First-principles data

According to DFT-LDA, the (11-20) TiCrC surface (No. 160) (7.4-Å-thick slab) has a calculated band gap of 0.00 eV.
At the r2SCAN meta-GGA level, MnPdS2 (R-3m) shows a calculated band gap of 0.00 eV.
At the r2SCAN meta-GGA level, the (110) RuIrO4 surface (No. 109) (6.7-Å-thick slab) shows a calculated band gap of 0.00 eV.
At the r2SCAN meta-GGA level, ZrAu4 (No. 139) shows a calculated band gap of 0.00 eV.
According to r2SCAN+D3(BJ)-ATM, IrO3 (R-3c) has a calculated band gap of 0.00 eV.
At the PBEsol+DMFT level, Cs2Rh2NiS4 (No. 69) shows a calculated band gap of 0.00 eV.
According to vdW-DF-cx, the (010) surface of CaMg3Zn (P21/m) (8.5 Å film) has a calculated band gap of 0.00 eV.
At the DFT-LDA level, the (010) surface of Ag2In (Pnma) (4.2 Å film) shows a calculated band gap of 0.00 eV.
At the HSE06+D3 level, a 2D sheet of PtS2Cl2 (No. 12) (1-layer) shows a calculated band gap of 1.39 eV.
According to HISS, the (010) ZrMoGe surface (No. 62) (5.3-Å-thick slab) has a calculated band gap of 0.00 eV.
At the GGA-PBEsol level, a (010)-oriented surface of RbO2 (rubidium hyperoxide) (No. 15) (4.5-Å-thick slab) shows a calculated band gap of 0.00 eV.
At the GGA-PBEsol level, the (11-20) YNi4Ga2Al surface (No. 166) (4.0-Å-thick slab) shows a calculated band gap of 0.00 eV.
At the HISS level, the (110) Fr2NbBr6 surface (No. 225) (11.4-Å-thick slab) shows a calculated band gap of 0.00 eV.
At the optB86b-vdW level, the (001) La3Ru2Cu4 surface (No. 12) (8.0-Å-thick slab) shows a calculated band gap of 0.00 eV.
At the HISS level, a film with its surfaces parallel to the (101) planes of VPd3Cu2 (~13 Å thick ({301} of the parent tetragonal lattice)) shows a calculated band gap of 0.00 eV.
According to HSE06 hybrid DFT, Hf2NiSi2 (No. 127) has a calculated band gap of 0.00 eV.